## SiO2 (amorphous, dried, strained and exposed Si, free OH: 1.4/nm²), C atom (bonded to H, N and C) of intact adsorbed pyrrole, surface coverage 0.69 nm⁻²
r²SCAN ΔSCF on r²SCAN+rVV10 geometries results
remark: its lab check passed, but had no case like this; one small patch, and a learned potential made the glass; the surface is metastable, as it has a lower form; less sure, as electrons probably drifted into a level that the hole pulls down
C 1s BE (vs. E_vac of the adsorbate-free surface, one-point calibration to experiment): 292.70 eV